DFT results

| crystal | symmetry | case | theory | remark | isotropic hyperfine parameter A_iso of ¹⁴N [MHz] | ¹⁴N dipolar HFCC A_dip (A∥ = A_iso + 2A_dip) [MHz] | ¹⁴N NQCC [MHz] | N↑ − N↓ in the atom's Voronoi cell [electrons] |
|---|---|---|---|---|---|---|---|---|
| BN | F-43m | Mg on B's site next to Mg on B's site, charge -1, spin 1/2, about C2v symmetry, nucleus: N with 4 B at 1.55 to 1.57 Å, 5.15 Å from the atom with the most spin, mean of 2 alike | PBEsol on HSE06 geometries | - | 1.55 | 1.22 | -0.17 | 0.019 |
| wurtzite AlN | P63mc | Mg on Al's site next to Zn on Al's site, charge +1, spin 3/2, about C1 symmetry, nucleus: N with 3 Al at 1.91 Å and 1 Mg at 2.25 Å, with the most spin | PBEsol on HSE06 geometries | the ground state is unsure | 2.61 | 5.44 | 2.52 | 0.384 |